Calculated properties

| crystal | theory | remark | ΔH(298 K) of reaction [eV] |
|---|---|---|---|
| reaction IrCp(CO)2(g) + 9/5 N2H4(g) → Ir(s) + 18/5 HCN(g) + 2 CO(g) + 3/2 H2(g) + 7/5 CH4(g) | CCSD(T) with measured sublimation enthalpies | - | 1.53 |
| the reaction Ti(N(CH3)2)3Cp(g) + 4 SiH2I2(g) → TiSi2(s) + CpH(g) + 2 SiI4(g) + 3 CH3NCH2(g) + 5 H2(g) | ωB97M(2) with measured sublimation enthalpies and rev-vdW-DF2's formation energy of the solid | the same calculation in ωB97M-V missed its lab check | 3.40 |
| reaction W((CH3)3CN)2(N(CH3)2)2(g) + 12 HCHO(g) → W(s) + 6 C2H2(g) + 12 CO(g) + 21 H2(g) + 2 N2(g) | ωB97M(2) with measured sublimation enthalpies | the same calculation in ωB97M-V missed its lab check | 17.24 |